Compound; Space group; Case; Theory; Remark; Result
SiO2(101) (α-cristobalite, single SiOH: 4.9 nm⁻²); -; "C atom (in a molecule with no bond to the surface; bonded to 3 H and Hf) of intact adsorbed Hf(MeCp)2Me(OMe), surface coverage 0.61 nm⁻²"; r²SCAN+rVV10; -; "shortest C–H bond length 1.09 Å; maximum bond distance r_max(C–H) 1.10 Å; r(C-Hf) 2.25 Å; height along the surface normal, measured from the adsorbate-free slab's topmost heavy atom 4.9 Å"
a-TiO2 (4.1 OH/nm²); -; "reaction C4H9S* + H* → BuSH at a full inhibitor layer of butanethiol (bound by BuSH + OH* → C4H9S* + H2O; 2.7 per nm²), 1.46 nm² supercell"; optB88-vdW//r²SCAN+rVV10; "r2SCAN+rVV10 missed its lab check on layers' densities and losses; a higher saddle may lie on the way; one patch of a glass that a learned potential made; the reference surface relaxed to a lower form"; barrier height 0.90 eV
the gas-phase reaction TaF5(AsH3) → TaF5 + AsH3; -; -; CCSD(T)//PBE0-D3(BJ); not checked against measurements; BDE_298 43.8 kJ/mol
RuAl; Pm-3m; isolated [110] nanowire with a diameter of 1.52 nm, made, modeled as a periodic Al29Ru29 cell of 58 atoms; r2SCAN meta-GGA; "this method missed its lab check on elements' work functions; magnetic here, unlike the bulk, perhaps spuriously"; electron work function 4.33 eV
the reaction Al(iPr-amd)(C2H5)2* → Al(C2H5)2* + iPr-amd* on Al-terminated θ-CuAl2(001); -; iPr-amd: N,N'-diisopropylacetamidinate; harmonic transition-state theory on RPBE//rev-vdW-DF2; "the saddle has no imaginary mode on a rigid slab; DFT didn't follow the whole path"; "base-10 logarithm of the per-site reverse rate constant in s⁻¹ at 300 °C and unit coverages -6.4; common logarithm of the reaction probability per molecule striking the surface from the gas at 300 °C -30.4"
wurtzite ZnO; P63mc; Li on Zn's site next to a vacancy of O, in its lowest form at each charge; HSE06 hybrid DFT; not checked against measurements; "formation energy change ΔE_form at the VBM for defect charge +1 and a -1.5% hydrostatic change in cell volume 104 meV; formation energy change ΔE_form at the VBM for defect charge +1 and a +1.5% hydrostatic change in cell volume -113 meV; change in defect formation energy at -2% biaxial strain in the (001) plane for charge state +1, with the Fermi level at the VBM 175 meV; change in defect formation energy at +2% biaxial strain in the (001) plane for charge state +1, with the Fermi level at the VBM -256 meV; formation energy at -1% strain under [100] uniaxial stress relative to the unstrained crystal, charge state +1, energetically most favourable orientation, Fermi level at the valence band maximum 39 meV; formation energy at +1% strain under [100] uniaxial stress relative to the unstrained crystal, charge state +1, energetically most favourable orientation, Fermi level at the valence band maximum -19 meV"
dissociative electron capture by gaseous ReO3Br to give ReO3 + Br⁻; -; -; r²SCAN-D4//ωB97X-D3(BJ); not checked against measurements; minimum energy thermochemically required for the reaction at 0 K 0.48 eV
a parallel bilayer of PtS2 on H-MoTe2 midway between AbA BcA and AbA CaB stacking; -; sites lettered from the bottom, anions in capitals, strained to a common lattice; DFT-LDA; not checked against measurements; "energy difference ΔE with respect to the AbA BcA stacking order 49.61 meV per unit cell; interlayer spacing d (between the facing atomic planes) 3.119 Å; dipole potential step (upper vacuum relative to lower vacuum) -332.6 mV"
bare, unpassivated (001) surface of the C54 polymorph of TiSi2; -; "surface Ti atom (bonded to H and 8 Si, and to B of the adsorbate; level with the adsorbate-free surface's top heavy atom) beside reacted B2H6 (rearranged), surface coverage 0.64 nm⁻²"; RPBE ΔSCF on r²SCAN+rVV10 geometries; "its lab check passed, but had no case like this; the thin slab distorts; the surface is metastable, as it has a lower form; other products may be lower"; ΔEB(Ti 2p3/2) relative to the substrate line 0.55 eV
He + Lu system (two neutral atoms in free space); -; lowest-energy electronic solution found, vs. two non-interacting atoms; scalar-relativistic Hartree-Fock; not checked against measurements; "interaction energy at a separation of 0.1 Å 8861.0 eV; interaction energy at a separation of 0.125 Å 6073.5 eV; interaction energy at a separation of 0.15 Å 4361.1 eV; interaction energy at a separation of 0.2 Å 2429.5 eV; interaction energy at a separation of 0.25 Å 1465.9 eV; interaction energy at a separation of 0.3 Å 948.6 eV"
aqueous-phase reaction HCN = CN⁻ + H⁺; -; ligand, in any protonation state: cyanide; PBE0-D3(BJ)/SMD//B3LYP-D4 with no outer waters and a literature proton hydration energy; "the same calculation in ωB97M-V/SMD missed its lab check; the method's mean absolute error on like measurements is 3.8 log units"; dissociation constant (pKa, 25 °C) 13.5
In-Ga-O in the amorphous phase (In:Ga at. ratio 1:1); -; O atom (bonded to 3 In at 2.03 to 2.07 Å), undefected host, quenched structure no. 2; r²SCAN with semicore states; "such values missed their lab check; a learned potential made the glass"; ¹⁷O NMR quadrupolar coupling parameter C_Q 5.28 MHz
gas-phase dissociation IrCp(C2Me2) → IrCp + MeC≡CMe; -; C2Me2: 2-butyne; r²SCAN-D4//ωB97X-D3(BJ); not checked against measurements; bond dissociation energy at 0 K 4.47 eV
H3O⁺-mediated Si–N hydrolysis in the SiN_x cluster model Si(NH2)2F-NHSiH3 in aqueous acid; -; associative attack at 1 molar etchant, with 4 more water molecules included explicitly; LC-ωPBE-D3(BJ)/SMD//B3LYP-D4; "this method missed its lab check; probably overstates the barrier, as another protonated group would leave first; ωB97M-V's Si-N barriers are far below those from measured etch rates"; "activation free energy at 25 °C (largest rise from the reactants or any earlier minimum) 37.6 kJ/mol; common logarithm of the transition-state theory (TST) rate per bond per second in 1 molar etchant at 25 °C 6.2"
NH2/NH-terminated amorphous Si3N4 (4.3 NH2/nm², 4.3 NH/nm²); -; reaction N-H* + CoCp(CO)2 → N-Co(CO)2* + CpH (CoCp(CO)2 = dicarbonyl(cyclopentadienyl)cobalt), 1.16 nm² surface unit cell, gas-phase pressure of 10 Pa; transition-state theory on optB88-vdW//r²SCAN+rVV10; "r2SCAN+rVV10 missed its lab check on sticking probabilities; its edge-sharing tetrahedra may be unusually reactive; one patch of a glass that a learned potential made; the slab has a lower form; with estimated vibrations"; log10 of the forward rate constant from the adsorbed state (s⁻¹) at 250 °C -4.3
short-circuited metal-insulator-metal stack (metal: Al(111), insulator: wurtzite Al0.67Sc0.33N(0001)); -; 8 cation planes thick, ordered alloy with zigzag chains of the rarer cation, fcc Al strained to fit the film, abrupt single-domain model, with 1/3 N removed and 1/3 O added for each outermost cation at its top interface, polarized toward the top interface, planes counted from the interface that the polarization points away from; r²SCAN+rVV10; "not checked against measurements; an electrode reconstructed"; "electronic density of states D(EF) in cation layer 7 0.0080 per eV per cation; electronic density of states D(EF) in cation layer 8 0.11 per eV per cation"
a-MoO3 with 4.1 OH/nm² (Mo native oxide model); -; reaction O-H* + Hf(NMe2)4 → O-Hf(NMe2)3* + HNMe2 (Hf(NMe2)4 = tetrakis(dimethylamido)hafnium), 1.46 nm² supercell; r²SCAN+rVV10; "not checked against measurements; a structure isn't fully relaxed; its electronic state is in doubt; one patch of a glass that a learned potential made; the path was followed in a higher electronic state"; "reaction energy with the products still adsorbed, referenced to the separated reactants -3.35 eV; by-product desorption energy 1.45 eV"
hexagonal La2O3; -; substitutional chromium impurity at the lanthanum site; HSE06 hybrid DFT; -; "nearest-neighbour Cr–O distance, charge state 0 1.86 Å; chromium displacement from the lattice site in the 0 charge state 0.70 Å; nearest-neighbour Cr–O distance, charge state -1 1.99 Å; chromium displacement from the lattice site in the -1 charge state 0.96 Å; nearest-neighbour Cr–O distance, charge state -3 1.99 Å; chromium displacement from the lattice site in the -3 charge state 1.02 Å"
the aqueous cleavage of the Ga-As bond of Ga(OH)2(H2O)-AsH2 (a cluster model of GaAs) by OH⁻; -; no further explicit waters, etchant at 1 mol/L, hydrolysis; PBE0-D3(BJ)/SMD//B3LYP-D4; "this method missed its lab check; the metal has fewer neighbors than in many solids, so may react far more easily than its film; the metal may hold too few waters; with so few waters the separated reactants lie too high, so the etchant seems too reactive; ωB97M-V's barriers on metals are below measured ones"; "activation free energy at 25 °C (largest rise from the reactants or any earlier minimum) 91.1 kJ/mol; common logarithm of the transition-state theory (TST) rate per bond per second in 1 molar etchant at 25 °C -3.2"
orthorhombic Hf0.5Zr0.5O2 between W(001) electrodes; -; "O atom (bonded to 2 Hf at 2.03 to 2.29 Å and 1 Zr at 2.07 Å; 4.4 Å into the orthorhombic Hf0.5Zr0.5O2 from the electrode's outer plane that the polarization points away from) in a stack"; PBEsol ΔSCF on r²SCAN geometries; "atoms' shifts narrowly missed their lab check; one small model of the interface; the oxide's binding energies are probably too high"; O 1s CEBE (zero at EF, scale calibrated to one measured line) 530.91 eV
hydroxylated monoclinic HfO2(-111) with 2.3 terminal and 2.3 bridging OH/nm²; -; "reaction O-HfBr3* + H2O → O-HfBr2(OH)* + HBr (co-reactant's ligand exchange; following O-H* + HfBr4 → O-HfBr3* + HBr; the grafted Hf is bonded to two O and one OH of the surface), 1.31 nm² surface cell"; RPBE//r²SCAN+rVV10; not checked against measurements; adsorption energy before reaction (negative if bound) -0.98 eV
model structure 4 for the SiO2-on-Si(001) system; -; "Si atom (bonded to 3 Si at 2.33 to 2.36 Å; 0.0 Å from the defect's centre; 1.1 Å into the Si from the interface) at a Si dangling bond (backed by three Si, a centre of the Pb family) (charge -1; 1.1 Å into the Si from the interface) in a stack"; PBEsol ΔSCF on HSE06 geometries; "atoms' shifts narrowly missed their lab check; one small model of the interface; the frozen core made Si's shifts 12% too large in test molecules"; "ΔEB(Si 2p) relative to the same atom in the defect-free system -1.40 eV; initial-state contribution to the Si 2p core-level shift relative to the same atom without the defect -1.06 eV; contribution of final-state screening to the silicon 2p XPS shift compared with the same atom without the defect -0.34 eV"
*CH3CH2CH → *CH3CH2C + *H over Rh(211); -; -; r²SCAN+rVV10//rev-vdW-DF2; "not checked against measurements; the slab's lower magnetic state isn't used"; ΔrE for separately adsorbed species -0.69 eV
Ti-site-substituted BaTiO3 in the perovskite structure (1 Sn per 8 f.u.); -; zero-stress R3m structure, apc ≤ bpc ≤ cpc, single domain, fixed strain, T = 0 K; r²SCAN+rVV10 with PBEsol's Born charges and ε∞; "this method missed its lab check; the cell is polar, so this may be a frozen ferroelectric's response"; "Tr(ε_static)/3 39.2; a-axis static dielectric constant 39.2; b-axis static dielectric constant 39.2; static k value in the c direction 39.2"
amorphous InGaZnO_x (In/Ga/Zn molar ratio 4/2/3); -; O atom (bonded to 3 In and 1 Zn at 1.96 to 2.21 Å), undefected host, quenched structure no. 1; HSE06 on r²SCAN geometries; "such values missed their lab check; a learned potential made the glass"; ¹⁷O NMR quadrupolar coupling parameter C_Q 2.64 MHz
SrNb4O6; P4/mmm; r²SCAN geometry; r²SCAN + SOC; -; "specific Sharvin conductance, (001) plane 0.0408 ×10¹⁵ S/m²; specific Sharvin conductance, (100) plane 0.354 ×10¹⁵ S/m²; specific Sharvin conductance, (110) plane 0.357 ×10¹⁵ S/m²; specific Sharvin conductance, (101) plane 0.343 ×10¹⁵ S/m²; specific Sharvin conductance, (111) plane 0.352 ×10¹⁵ S/m²"
TaN; P-6m2; WC-type structure, in shear on (10-11) along [-12-10], other stresses relaxed; r2SCAN meta-GGA; -; "d(Ta–N) of the most stretched bond at shear strain γ = 0% 2.226 Å; d(Ta–N) of the most stretched bond at shear strain γ = 1.4% 2.240 Å; d(Ta–N) of the most stretched bond at shear strain γ = 3.5% 2.263 Å; d(Ta–N) of the most stretched bond at shear strain γ = 7% 2.308 Å; d(Ta–N) of the most stretched bond at shear strain γ = 10.5% 2.364 Å; d(Ta–N) of the most stretched bond at shear strain γ = 14% 2.435 Å"
Si; Fd-3m; ordered alloy with C substituting for 1 of 8 Si atoms, cell formula Si7C, SG P-43m, charge 0, tensile axis [111], other σij = 0; r2SCAN meta-GGA; -; "lateral strain normal to both the tensile axis and [1-10] at 12.5% elongation -1.5 %; lateral strain normal to both the tensile axis and [1-10] at 13.1% elongation -1.5 %; lateral strain normal to both the tensile axis and [1-10] at 13.8% elongation -1.5 %; lateral strain normal to both the tensile axis and [1-10] at 15% elongation -1.4 %"
fluorinated β-Ga2O3(010), with 2.9 terminal F and 8.7 bridging F per nm²; -; etch step *GaF3 + HF(g) → *GaF3-F + H (on 1 O) (HF splitting its H-F bond), 1.37 nm² surface cell; r²SCAN+rVV10; the surface is metastable, as it has a lower form; "ΔZPE‡ (relative to the adsorbed state) -0.07 eV; ΔZPE (separated reactants → TS) 0.00 eV; zero-point energy correction to the adsorption energy prior to reaction 0.07 eV; zero-point term in the energy of reaction, referenced to the separated reactants 0.13 eV"
phosphorus impurity at the Σ5 (310)[001] symmetric tilt boundary in fcc iridium; -; interstitial dopant, areal concentration 1.07×10¹⁸ m⁻²; PBEsol + Landauer transport; "the same calculation in r2SCAN missed its lab check on pure metals' clean boundaries; may not be converged"; "additional specific resistance due to the solute -0.019 fΩ m²; resistance-area product 0.765 fΩ m²; average reflection probability R 61.2 %; Landauer conductance divided by cross-sectional area 0.7992 ×10¹⁵ S/m²"
TiN; Fm-3m; step along [011] on the (100) surface, unreconstructed, one layer high, from the vicinal (5 -1 1) surface with terraces 7.4 Å wide, second lowest-energy edge termination in PBEsol at midway chemical potentials, whose least coordinated atom is Ti with 3 neighbours, with 0.5 fewer N atoms per period than the crystal and its terraces would have; r²SCAN+rVV10 on rescaled PBEsol geometries; "this method missed its lab check; a single point with large forces left, so relaxing it would change the energy; run without spin, though a magnetic state lies lower"; "step-edge formation energy per repeat (Δμ at the centre of the window between the elemental limits) 1489 meV; step formation energy β per unit length (chemical potentials halfway between the elemental limits) 497.3 meV/Å; formation energy per step period at the chemical potential of elemental titanium 466 meV; formation energy per step period at the chemical potential of elemental nitrogen 2512 meV"
gas-phase silylation Mo(CH2CHCH2)Cp(CO)2 + SiH4 → Mo(CH2CHCH2)(SiH3)(CO)2 + CpH; -; -; transition-state theory with Eckart tunneling on ωB97M-V//ωB97X-D3(BJ); not checked against measurements; "log₁₀ of the rate coefficient in cm³ molecule⁻¹ s⁻¹ at 100 °C in the high-pressure limit -46.9; log₁₀ of the rate coefficient in cm³ molecule⁻¹ s⁻¹ at 200 °C in the high-pressure limit -39.7; log₁₀ of the rate coefficient in cm³ molecule⁻¹ s⁻¹ at 300 °C in the high-pressure limit -35.0; log₁₀ of the rate coefficient in cm³ molecule⁻¹ s⁻¹ at 400 °C in the high-pressure limit -31.7"